## KSnAs (10-10)/BaZrO3 (100) stack
r2SCAN+rVV10 results
work of separation: 0.822 J m-2
minimum interfacial distance: 2.23 Å
interfacial dipole energy: 0.568 eV